[DFT (LDA)] MnHfN2 in P3m1, #156, same cell size and shape as ZnHfN2 (remark: doubtful: the cell isn't fully relaxed): net magnetic moment μ = 0.27 μB per atom